We ran r2SCAN meta-GGA on rhombohedral nickel iron sulfide (Ni6Fe3S8) [#166] and found that its net spin moment is 0.00 Bohr magnetons per atom.

We ran r2SCAN meta-GGA on a trigonal SrZrTeO6(0001) slab [#149] and found that its VBM depth below vacuum is 5.22 eV.

We ran r2SCAN meta-GGA on monoclinic bismuth nickel oxide (BiNiO3) [#14] and found that its heat of formation is -1.09 eV atom⁻¹.

We ran r²SCAN, quasi-harmonic to first order on orthorhombic aluminum niobium oxide (AlNbO3) [#29] and found that its mode-averaged Grüneisen parameter at room temperature calculated with the r²SCAN functional is 0.50 and its thermal pressure coefficient αK_T at room temperature calculated with r²SCAN is 1.29 MPa/K.